crystal & symmetry & case & functional & remark & result \\
\hline
SiO₂ on polar GaN surfaces & - & Ga atom (bonded to 3 N at 1.91 to 1.93 Å and 1 Cl at 2.46 Å; bonded to the added Cl; 0.8 Å into the GaN from the interface at the Ga face (0001) of GaN) at a Ga dangling bond (backed by three N) with added Cl (charge 0; 0.1 Å into the amorphous SiO2 from the interface at the Ga face (0001) of GaN) in a stack & HSE06 ΔSCF & atoms' shifts narrowly missed their lab check; one small model of the interface & Ga 2p core-level shift (CLS) from the mean binding energy inside the GaN in the absence of the defect 0.69 eV \\
reactant complex of the gas-phase protolysis MoCp2Cl2 + HCOOH → Mo(HCOO)CpCl2 + CpH & - & singlet state & ωB97X-D3(BJ) & - & H-C bond distance (bond that forms during the reaction) 3.40 Å; Mayer bond order for the hydrogen–carbon bond established in the course of the reaction 0.00 \\
titanium nitride Ti₂N & P4₂/mnm & vacancy-assisted palladium migration, Ti-site species + V_Ti pair, chemical-potential range cut off by elemental precipitation or spontaneous vacancies, stability against other compounds not imposed & RPBE on r2SCAN geometries & the same calculation in r2SCAN missed its lab check; diffusion in real samples may be far faster & activation energy of diffusion with equilibrium vacancies, Ti-rich 5.10 eV; activation energy of diffusion with equilibrium vacancies, N-rich 3.33 eV \\
diamond cubic Si & Fd-3m & selenium–nickel complex (Se_Si–Niᵢ), ground-state configuration in each charge state & DFT-r2SCAN & - & charge-state transition level (+1/0) referenced to the VBM 0.42 eV; pressure coefficient of the (+1/0) transition level relative to the valence band maximum -21 meV/GPa; pressure dependence of the (+1/0) level depth below E_C, d(E_C − E_T)/dP 3 meV/GPa \\
clean monoclinic ZrO₂(-111) slab & - & surface Zr atom (bonded to 6 O, and to O of the adsorbate; 1.4 Å below the adsorbate-free surface's top heavy atom; one of 3 alike) beside intact adsorbed dicobalt hexacarbonyl tert-butylacetylene, adsorbed at an areal density of 0.75/nm² & r2SCAN+rVV10 & at best metastable, as a reacted form is lower & d_min(Zr–O) 2.09 Å; max. Zr-O bond distance 2.16 Å; bond length between surface Zr and adsorbate O 2.44 Å \\
clean Ir(111) & - & ordered monolayer of the sulfonic acid C12H26O3S (R-SO3H → RSO3* + ½ H2, R = dodecyl), packing density 4.49 molecules/nm², 2 per supercell & optB88-vdW on rev-vdW-DF2 geometries & not checked against measurements; noisy by about 0.05 eV & work function of the bare surface 5.77 eV \\
Ru(Me-amd)2(CO)2 adsorbed on Ru(0001) & - & Me-amd: N,N'-dimethylacetamidinate & rev-vdW-DF2 & this method missed its lab check on binding energies & free energy of adsorption with harmonic vibrational contributions at 200 °C and 10 Pa -2.72 eV; free energy of adsorption with harmonic vibrational contributions at 300 °C and 10 Pa -2.29 eV; free energy of adsorption with harmonic vibrational contributions at 400 °C and 10 Pa -1.87 eV \\
N substituting for O near the a-Al₂O₃/a-In₃GaZn₂O₈ interface & - & within a-Al₂O₃, 0.2 Å beyond interface 1, first shell of 3 Al & DFT-r2SCAN & one site in one model; the same calculation in HSE06 missed its lab check & effective correlation energy U_eff at charge state 0 -0.03 eV \\
HfSSe over HfS₂ (S, Hf and Se planes from the bottom up) under AbC AcB-to-AbC BaC sliding & - & stacking written from the bottom layer up, anion sites capitalized, lattice mismatch fully accommodated by strain & DFT (LDA) & not checked against measurements; the LDA lacks long-range dispersion & binding energy between the layers in the AbC BaC stacking 10.48 meV Å⁻² \\
4H-SiC & P6₃mc & aluminum incorporated on the carbon sublattice, at the h site of C, total magnetic moment 1 μ_B for q = 0 and 0 μ_B for q = -1, metastable configuration for q = -1 & DD-r2SCAN & the same atoms are lower as another defect; such values missed their lab check & vertical optical emission energy, conduction band to defect, charge 0 before capture 1.11 eV; E_abs for electron photoemission to the conduction band from q = -1 (vertical) 1.85 eV; vertical PL energy, valence band hole captured by the defect at q = -1 1.65 eV; vertical photoionization energy for hole emission from charge state 0 2.39 eV \\
amorphous gallium-zinc oxide (1:1 Ga:Zn) & - & Zn atom (bonded to 4 O; 3.88 Å from the defect) at an O vacancy (charge +2; the missing O was bonded to 2 Ga and 1 Zn; nearest metals Ga at 2.0 Å, Ga at 2.4 Å, Zn at 2.7 Å, Ga at 3.5 Å and Ga at 3.7 Å) & DFT-r2SCAN & not checked against measurements; a learned potential made the glass; without the cell's charged background, about 0.2 eV higher per unit of positive charge; with the core hole its sign may differ & initial-state Zn 1s core-level binding energy shift relative to the Zn average in the defect-free film 0.39 eV; defect-induced initial-state shift in the Zn 1s binding energy of the same atom -0.10 eV \\
amorphous gallium-zinc oxide (2:1 Ga:Zn) & - & Ga atom (bonded to 4 O at 1.84 to 1.90 Å), sample 8, generated by quenching, no defect introduced & LAK on r2SCAN geometries & such values missed their lab check; a learned potential made the glass & C_Q(⁷¹Ga) 19.2 MHz \\
a Si dangling bond (backed by three N) near the interface of Si3N4 on the polar faces of Al0.25Ga0.75N & - & 5.1 Å into the amorphous Si3N4 from interface 2, the N face, (000-1), of Al0.25Ga0.75N against Si3N4, total charge 0, reaction: Si• + NH3 → Si-NH2 + H & DFT-HSE06 & one path at one site in one model; the bonds that change differ from those named; an end point may not be fully relaxed; not checked against measurements & TS energy referenced to the separated reactants, neutral dangling bond and gas-phase NH₃ 1.10 eV; energy of the final state with respect to the neutral dangling bond plus free NH₃ 0.88 eV \\
I(ads) on NbSi₂(10-12) (Si termination, O precoverage 11.7 nm⁻²) & - & 1.53 nm² of surface per periodic cell & r2SCAN+rVV10//rev-vdW-DF2 & the same calculation in rev-vdW-DF2 missed its lab check on clean surfaces; the surface itself rearranges; the layer rearranges into a higher form than its reference, and a lower one may exist; the layer has a lower arrangement that the search missed; may include a further rebuilding of the surface & adsorption energy E_ads (negative = bound) -2.07 eV; weakening of adsorption relative to the clean surface (positive if weaker) 0.82 eV \\
first intermediate in the aqueous cleavage of the Si-O bond of Si(OH)F2-OH by H2F3⁻ & - & 3 further explicit waters, etchant at 1 mol/L, associative path; at this point: adduct & ωB97M-V/SMD//B3LYP-D4 & - & Si-O Wiberg bond order (bond to the leaving group) 0.68; q_IAO(central Si) 2.01 e; net atomic charge of the leaving O from IAO population analysis -0.88 e \\
O on N's site with added H near the interface of Al2O3 on GaN(0001) & - & 6.2 Å into the GaN from interface 2, the N face, (000-1), of GaN against Al2O3 & DFT-HSE06 & one site in one model; this method missed its lab check & isotropic 69Ga hyperfine parameter at the most spin-polarized atom in charge state +1 1068.0 MHz \\